First-principles data

Task: estimate the HSE06 result for Ge5Si (001) [P2_1, #4] (H-terminated 11.8 Å slab).
Answer: valence band maximum below the vacuum level 5.15 eV

Q: What does r2SCAN+SOC give for substitutional iridium on the rhodium site (Ir_{Rh}) in HfRhNi4 [F-43m, #216] (substitution level 1/4)?
A: The D(E) averaged from about 0.4 eV below to about 0.4 eV above EF is 1.216 states/eV per atom.

Task: estimate the PBEsol result for Ba4AuAg2 (110) [C2/m, #12] (13.8 Å thick).
Answer: surface energy per unit area 0.54 J/m²

Task: estimate the r2SCAN0 result for KRbSn2S2O [C2/m, #12].
Answer: calculated energy band gap 2.21 eV

Task: estimate the MACE-MPA-0 (machine-learned potential) result for Zr3RhCu2Al3 [P-62m, #189].
Answer: B0 113 GPa

Q: What does r²SCAN give for Zn substituting for Al in Fe2AlB2 [Cmmm] (20% Zn)?
A: The D(E) averaged from about 0.4 eV below to about 0.4 eV above EF is 0.262 states/eV per atom, the DOS spin polarization near EF is 17.38 %, the M_tot per cell is 13.99 Bohr magnetons and the max. atomic spin moment ms is 1.520 Bohr magnetons.

Q: What does r²SCAN give for a neutral aluminum-on-magnesium antisite defect (Al_{Mg}) in SrMgInAl2 [Imm2, #44] (supercell size: 25 atoms)?
A: The D(E) averaged from about 0.4 eV below to about 0.4 eV above EF is 0.253 states/eV per atom.

Task: estimate the HSE06 result for Li substituting for Zn (site 4 of 6) in Zn6S3Se2Te [P3m1] (1 in 18).
Answer: calculated maximum gap around the Fermi energy 1.590 eV and calculated ε(lowest unoccupied) − ε(highest occupied) 0.000 eV

Q: What does HSEsol give for ZrRh2 (100) [Pnma, #62] (5.5 Å thick) (remark: doubtful: it includes the strain energy of another functional's geometry)?
A: The surface energy per unit area is 2.39 J/m².

Q: What does r²SCAN give for a neutral vacancy on the oxygen sublattice (V_{O}) (site 1 of 7) in K2Cu3Ge5O14 [P-1, #2] (supercell size: 48 atoms)?
A: The average outward movement of the atoms coordinating the defect site is -0.215 Å and the largest atomic shift in the host crystal is 0.694 Å.

Q: What does BEEF-vdW give for a neutral Pd vacancy in SrPd2Zn [C2/m] (36-atom cell)?
A: The D(E) averaged from about 0.4 eV below to about 0.4 eV above EF is 0.349 states/eV per atom.

Task: estimate the PBEsol result for SrZnSb2 [I4/mmm, #139].
Answer: second-order elastic constant C44 18.55 GPa, Hill-averaged Poisson ratio 0.264, longitudinal wave velocity of the polycrystalline aggregate 3.485 km s⁻¹, polycrystalline transverse sound velocity 1.975 km s⁻¹ and θD from the mean sound velocity 218.9 K

Q: What does HSE06 give for a neutral vacancy on the phosphorus sublattice (V_{P}) (site 2 of 4) in Ga3Al3P4As2 [Cm, #8] (36-atom simulation cell, with respect to the elemental phases) (remark: doubtful: it includes the strain energy of another functional's geometry)?
A: The defect formation energy is 4.49 eV.

Q: What does r²SCAN give for ordered Ge2SbTe2.5Se0.5 [Pm, #6] (remark: doubtful: it includes the strain energy of another functional's geometry)?
A: The mixing energy relative to Ge2SbSe3 and Ge2SbTe3 in the P21/m structure is 0.605 meV atom⁻¹.

Task: estimate the LDA result for the (100) surface of CaLa2Ni2 [Cmmm] (8.3 Å film).
Answer: D(E) averaged from about 0.2 eV below to about 0.2 eV above EF 0.999 states/eV per atom

Q: What does HSE06+D3 give for BH3S [Pmc2_1, #26]?
A: The calculated maximum gap around the Fermi energy is 6.035 eV and the calculated ε(lowest unoccupied) − ε(highest occupied) is 6.035 eV.

Q: What does HSE06 give for the (001) surface of FeAu4 [I4/mmm] (9.9 Å film)?
A: The calculated energy band gap is 0.00 eV.

Task: estimate the r²SCAN result for CsMnBr3 (10-10) [P6_3/mmc, #194] (13.1 Å thick) (remark: not the ground state).
Answer: max. atomic spin moment ms 4.592 Bohr magnetons

Q: What does MACE-MPA-0+D3(BJ) (machine-learned potential) give for the neutral hydrogen interstitial (H_{i}) in ordered Hg0.125Zn0.875S [Cm, #8] (32-atom simulation cell, with respect to the elemental phases)?
A: The defect formation energy is 0.66 eV.

Q: What does r²SCAN give for the neutral nitrogen interstitial (N_{i}) in Mg14InSn [P4/mmm, #123] (32-atom simulation cell, with respect to the elemental phases)?
A: The defect formation energy is -1.74 eV.

Task: estimate the MS1 result for substitutional iron on the aluminum site (Fe_{Al}) in Hf2Ni4ZnAl [P-3m1, #164] (substitution level 1/4).
Answer: D(E) averaged from about 0.4 eV below to about 0.4 eV above EF 0.563 states/eV per atom, DOS spin polarization near EF -0.42 %, M_tot per cell 2.752 Bohr magnetons and max. atomic spin moment ms 2.751 Bohr magnetons

Task: estimate the PET-OMat-S (machine-learned potential) result for Cs2YbBr4 [I4/mmm, #139].
Answer: B0 13 GPa

Q: What does HSE06 give for the (001) surface of TaNb2Mo2Si10 [Fmmm] (11.4 Å film)?
A: The D(E) averaged from about 0.2 eV below to about 0.2 eV above EF is 0.404 states/eV per atom.

Task: estimate the r2SCAN+rVV10 result for substitutional hydrogen on the oxygen site (H_{O}) in BaMnCO3F2 [P6_3/m, #176] (substitution level 1/18).
Answer: substitution energy 5.30 eV

Task: estimate the PET-OMat-S+D3(BJ) (machine-learned potential) result for substitutional magnesium on the lithium site (Mg_{Li}) (9-fold site) in LiP [P2_1/c, #14] (substitution level 1/32).
Answer: substitution energy 0.62 eV

Task: estimate the PBEsol result for Cr3N (11-20) [P6_322, #182] (4.6 Å thick) (remark: doubtful: this method may have relaxed the cell to another structure than the given one).
Answer: work function φ 3.86 eV

Q: What does r²SCAN give for MgInSnBi (110) [P4mm, #99] (9.7 Å thick) (remark: doubtful: the cells may differ in a second way, such as a distortion that only some of them made, so their differences needn't come from the stated change)?
A: The work function φ is 4.13 eV.

Q: What does PBEsol give for PtPd3Te8 (10-10) [P-3m1, #164] (10.5 Å thick)?
A: The surface energy per unit area is 0.56 J/m².

Task: estimate the DD-RSH-CAM+SOC result for substitutional barium on the strontium site (Ba_{Sr}) in SrTiO3 [R-3c, #167] (substitution level 1/8).
Answer: calculated maximum gap around the Fermi energy 4.432 eV and calculated ε(lowest unoccupied) − ε(highest occupied) 4.432 eV
Experimentally, SrTiO3 (perovskite) has a band gap of 3.2 eV (n-type anode, band-gap light photon energy).

Q: What does HISS give for ordered BaZnSi0.5Sn0.5 (11-20) [P-6m2, #187] (4.5 Å thick)?
A: The calculated smallest direct gap is 1.008 eV.

Task: estimate the PET-OMat-S (machine-learned potential) result for Ti4Co16CuNi3 [P-43m, #215].
Answer: average volume per atom 11.9 Å³/atom

Q: What does HSE06 give for YScNb3C4 [Cm, #8]?
A: The D(E) averaged from about 0.4 eV below to about 0.4 eV above EF is 0.259 states/eV per atom.